Computed values

Task: estimate the DFT (r2SCAN) result for Y3MgPd8 (R3m).
Answer: ε$_{2}$^inter(0.5 eV) 87, ε$_{2}$^inter(0.75 eV) 73, ε$_{2}$^inter(1 eV) 37, ε$_{2}$^inter(1.25 eV) 28, ε$_{2}$^inter(1.5 eV) 20 and ε$_{2}$^inter(2 eV) 23